DFT results

[HSE06] Hf2AsP [R-3m], (10-10) surface, 5.3 Å film: electronic density of states near the Fermi level (within about 0.2 eV) = 0.450 states/eV per atom
[PBEsol] Rh3Ni [Pm-3m], (111) surface, 6.4 Å film: electronic density of states near the Fermi level (within about 0.2 eV) = 1.583 states/eV per atom, spin polarization ratio near the Fermi energy = -18.83 %, maximum site-projected spin moment = 0.974 μB
[optB88-vdW] L12 TiIr3(111), film 6.6 angstroms in thickness: electronic density of states near the Fermi level (within about 0.2 eV) = 1.155 states/eV per atom
[r2SCAN+rVV10] Ni2AlP(010) [#14], film 8.2 angstroms in thickness: electronic density of states near the Fermi level (within about 0.2 eV) = 0.500 states/eV per atom
[HSE06] Sr2Pt2Al3 [#12]: electronic density of states near the Fermi level (within about 0.2 eV) = 0.330 states/eV per atom
[vdW-DF3-opt1] La2Cu3Al(10-10) [#194], film 4.8 angstroms in thickness: electronic density of states near the Fermi level (within about 0.2 eV) = 1.119 states/eV per atom
[HSE06] ordered Ta0.5Nb0.5Mo(010) [#35], film 4.6 angstroms in thickness: electronic density of states near the Fermi level (within about 0.2 eV) = 0.899 states/eV per atom
[r2SCAN+SOC] BaLa2Pt [R-3m], (11-20) surface, 10.6 Å film: electronic density of states near the Fermi level (within about 0.2 eV) = 1.532 states/eV per atom
[LDA] PtPd(11-20) [#187], film 12.2 angstroms in thickness (remark: doubtful): electronic density of states near the Fermi level (within about 0.2 eV) = 1.996 states/eV per atom
[rev-vdW-DF2] Hf3Zr2Mn [#65]: electronic density of states near the Fermi level (within about 0.2 eV) = 0.671 states/eV per atom
[mBEEF] BaInGe(11-20) [#156], film 11.4 angstroms in thickness: electronic density of states near the Fermi level (within about 0.2 eV) = 0.462 states/eV per atom
[r2SCAN] Mn2Fe2Co [R-3m], (10-11) surface, 8.4 Å film (remark: doubtful: the cell isn't fully relaxed): electronic density of states near the Fermi level (within about 0.2 eV) = 0.820 states/eV per atom, spin polarization ratio near the Fermi energy = -26.69 %, maximum site-projected spin moment = 3.788 μB
[HSE06+D3(BJ)] VPt2S4Te2 [#12], freestanding sheet, 2-layer slab: electronic density of states near the Fermi level (within about 0.2 eV) = 0.111 states/eV per atom, maximum site-projected spin moment = 1.496 μB
[HISS] HfTiMnRh, thin film exposing the (110) face, approx. thickness 9 Å, Cu instead of the outermost Mn: electronic density of states near the Fermi level (within about 0.2 eV) = 0.473 states/eV per atom
[HSE06] La3Co3Sb [P63/m], (0001) surface, 10.6 Å film: electronic density of states near the Fermi level (within about 0.2 eV) = 0.310 states/eV per atom, spin polarization ratio near the Fermi energy = 29.59 %, maximum site-projected spin moment = 1.801 μB
[PBEsol] CaAu2Zn5(010) [#71], film 11.1 angstroms in thickness: electronic density of states near the Fermi level (within about 0.2 eV) = 0.375 states/eV per atom
[HSE12s] CrNbCN [R3m], (11-20) surface, 6.1 Å film (remark: doubtful: the run may have ended in a false, metastable or unconverged electronic or spin state): electronic density of states near the Fermi level (within about 0.2 eV) = 0.215 states/eV per atom, spin polarization ratio near the Fermi energy = 0.85 %, maximum site-projected spin moment = 2.427 μB
[AM05] CaPd3Au2 [R-3m], (0001) surface, 7.0 Å film: electronic density of states near the Fermi level (within about 0.2 eV) = 0.458 states/eV per atom
[rMGGAC] HfTaSe2Te2 [P2/m], sheet, 2 layers: electronic density of states near the Fermi level (within about 0.2 eV) = 0.429 states/eV per atom
[TASK] FeB-type ZrGe(001), film 13.4 angstroms in thickness: electronic density of states near the Fermi level (within about 0.2 eV) = 0.398 states/eV per atom
[PBEsol] Sn3Sb2As [I4/mmm], (110) surface, 12.0 Å film: electronic density of states near the Fermi level (within about 0.2 eV) = 0.410 states/eV per atom
[WC] RhCu3 [I4/mmm], (100) surface, 7.3 Å film: electronic density of states near the Fermi level (within about 0.2 eV) = 0.861 states/eV per atom
[HISS] ordered Zr2Ge0.5Si0.5(101) [#124], film 6.2 angstroms in thickness: electronic density of states near the Fermi level (within about 0.2 eV) = 0.534 states/eV per atom
[optPBE-vdW] La3In2Ga2 [C2/m]: electronic density of states near the Fermi level (within about 0.2 eV) = 0.840 states/eV per atom
[LDA] PtSeTe [P-3m1], sheet, 3 layers: electronic density of states near the Fermi level (within about 0.2 eV) = 0.333 states/eV per atom
[LDA] L12 ScRh3(311), film 4.7 angstroms in thickness: electronic density of states near the Fermi level (within about 0.2 eV) = 1.693 states/eV per atom
[r2SCAN] Mg2Y3 [#123]: electronic density of states near the Fermi level (within about 0.2 eV) = 1.222 states/eV per atom
[PBEsol] Ta4WC5, thin film exposing the (100) face, film thickness ~14 Å, {211}-oriented with respect to the parent cubic axes, V in place of the outermost Ta: electronic density of states near the Fermi level (within about 0.2 eV) = 0.432 states/eV per atom, spin polarization ratio near the Fermi energy = 11.97 %, maximum site-projected spin moment = 0.443 μB
[rev-vdW-DF2] Hf2MoZn2(100) [#65], film 7.3 angstroms in thickness (remark: doubtful): electronic density of states near the Fermi level (within about 0.2 eV) = 1.148 states/eV per atom
[r2SCAN+rVV10+SOC] SrCuBi [#187]: electronic density of states near the Fermi level (within about 0.2 eV) = 0.231 states/eV per atom, average Fermi velocity = 3.838 10⁵ m/s
[r2SCAN] Ti6In2O [P-3m1], (10-10) surface, 15.2 Å film: electronic density of states near the Fermi level (within about 0.2 eV) = 1.084 states/eV per atom
[r2SCAN] Zr2Ge, thin film exposing the (101) face, ca. 10 Å thick: electronic density of states near the Fermi level (within about 0.2 eV) = 0.696 states/eV per atom